Calculated properties

Within DFT-PBEsol, Hf2OCl5 in I4/mmm (-2% biaxial strain in the (001) plane) is found to have a volume of 25.9 Å³ per atom.
Within DD-r²SCANH, BaCaAsBr in R-3m is found to have a calculated smallest direct gap of 3.407 eV.
Pd3Al in Cmmm (on the lattice of Ni3Al) was studied in DFT (LDA), where its density of states within about 0.2 eV of the Fermi level equals 0.378 states/eV per atom.
WO<sub>3</sub> in P2<sub>1</sub>/c was studied in HSE06@PBE, where its calculated band gap equals 3.37 eV. In the lab, WO3 (phase not stated) shows a band gap of 2.7 eV (indirect, approximate).